Computed values

compound; symmetry; case; theory; volume per atom [Å3/atom]
ZnTiLa₂As₂O₂; P-4m2; uniaxial strain ε = -0.75% along [100]; DFT-PBEsol; 18.5
Mg₃TiZr₂; P4/mmm; -; DFT-PBEsol; 20.3